First-principles data

quartz (SiO2) (space group P3221, trigonal), germanium–carbon defect pair (Ge_{Si}–C_{Si}), total magnetization (μB): 0 for q = 0, 1 for q = -1 by DD-r²SCAN + one-dimensional multiphonon theory with HSE06 coupling (remark: one charge is never the lowest (negative U); one vibration describes it poorly; from an extrapolated curve; such values missed their lab check badly, and real capture can be far faster) => electron trapping cross-section at room temperature, direct multiphonon mechanism, trap charge 0 before capture 2.9e-15 cm²
alpha-Al2O3 (space group R-3c, rhombohedral), vacancy–gallium defect pair (V_{O}–Ga_{Al}), net spin moment: 0 μB for charge +2, 1 μB for charge +1, metastable defect configuration for charge +1 by r²SCAN + one-dimensional multiphonon theory with HSE06 coupling (remark: one charge is never the lowest (negative U); such values missed their lab check badly, and real capture can be far faster) => direct nonradiative multiphonon hole capture cross section at room temperature, initial charge state +1 2.3e-21 cm²
zinc-blende BN, substitutional chromium impurity at the boron site (Cr_{B}), total magnetization (μB): 2 for q = +1, 3 for q = 0 by HSE06 + one-dimensional multiphonon theory (remark: the carrier changes its orbital on the way; from an extrapolated curve; other routes probably dominate; such values missed their lab check badly, and real capture can be far faster) => electron trapping cross-section at room temperature, direct multiphonon mechanism, trap charge +1 before capture 4.3e-23 cm², electron trapping cross-section at 150 K, direct multiphonon mechanism, trap charge +1 before capture 4e-23 cm², electron trapping cross-section at 450 K, direct multiphonon mechanism, trap charge +1 before capture 1e-22 cm², electron capture coefficient Cn at room temperature by direct multiphonon capture, initial charge state +1 7.8e-16 cm³/s, Ea of the electron capture cross section around 300 K, defect initially in charge state +1 0.03 eV
hexagonal La2O3, substitutional fluorine impurity at the oxygen site (F_{O}), 6-coordinate O site, mean O–La bond length 2.73 Å, spin-only moments 1 μB (charge 0) and 0 μB (charge -1), charge -1 in a higher-lying local minimum by HISS + one-dimensional multiphonon theory with HSE06 coupling (remark: such values missed their lab check badly, and real capture can be far faster) => electron trapping cross-section at room temperature, direct multiphonon mechanism, trap charge 0 before capture 1.1e-15 cm²
beta-Si3N4 (space group P63/m, hexagonal), hydrogen–germanium defect pair (H_{i}–Ge_{Si}), total magnetization (μB): 1 for q = 0, 0 for q = -1 by HISS + one-dimensional multiphonon theory with HSE06 coupling (remark: it has rearranged away from the named sites; one charge is never the lowest (negative U); other routes probably dominate; such values missed their lab check badly, and real capture can be far faster) => direct nonradiative multiphonon hole capture cross section at room temperature, initial charge state -1 2.2e-20 cm²
MgO, substitutional cobalt impurity at the magnesium site (Co_{Mg}), total magnetization (μB): 3 for q = 0, 2 for q = -1 by r²SCAN + one-dimensional multiphonon theory with HSE06 coupling (remark: other routes probably dominate; such values missed their lab check badly, and real capture can be far faster) => electron trapping cross-section at room temperature, direct multiphonon mechanism, trap charge 0 before capture 6.5e-20 cm²
wurtzite BeO (space group P63mc, hexagonal), substitutional boron impurity at the beryllium site (B_{Be}), total magnetization (μB): 0 for q = +1, 1 for q = 0 by r²SCAN + one-dimensional multiphonon theory with HSE06 coupling (remark: one charge is never the lowest (negative U); one vibration describes it poorly; from an extrapolated curve; other routes probably dominate; such values missed their lab check badly, and real capture can be far faster) => electron trapping cross-section at room temperature, direct multiphonon mechanism, trap charge +1 before capture 1.1e-19 cm²
HfO2 (space group Pca21), C on O's site, on the O site with 3 Hf neighbours at a mean 2.10 Å, net spin 0 μB at charge 0 and 1 μB at charge -1, in a metastable form at charge -1 by HSE06 + one-dimensional multiphonon theory (remark: a lower electronic state was found; one vibration describes it poorly; from an extrapolated curve; such values missed their lab check badly, and real capture can be far faster) => electron trapping cross-section at room temperature, direct multiphonon mechanism, trap charge 0 before capture 9.8e-15 cm², electron trapping cross-section at 150 K, direct multiphonon mechanism, trap charge 0 before capture 1.2e-14 cm², electron trapping cross-section at 450 K, direct multiphonon mechanism, trap charge 0 before capture 8.5e-15 cm², electron capture coefficient Cn at room temperature by direct multiphonon capture, initial charge state 0 8.3e-08 cm³/s, Ea of the electron capture cross section around 300 K, defect initially in charge state 0 -0.01 eV